Crystal, Space group, System, Functional, Remark, Result
In2S3, R-3c, "(0001) surface, 5.9 Å film", PBE0@PBE, -, ionization energy 6.86 eV
PdCrO2, "C2/m, no. 12", -, DFT (LDA), "doubtful: the average over energy may be far from the value at the Fermi level itself, and can even change the other way", density of states within about 0.4 eV of the Fermi level 0.350 states/eV per atom
TaSiC2, P63mc, "As substituting for C (next to 3 Si and 1 Ta), 1 in 16", DFT (PBE), -, lattice constant a 3.247 Å; lattice constant c 11.29 Å; mean distance from the doped site to its 4 nearest neighbours 2.344 Å; change in volume per atom 3.670 %
chalcopyrite CuBS2, -, "neutral B-on-Cu antisite, 32-atom cell", DFT (PBEsol), doubtful, net spin moment of the cell 0.370 μB; largest spin moment on one atom 0.058 μB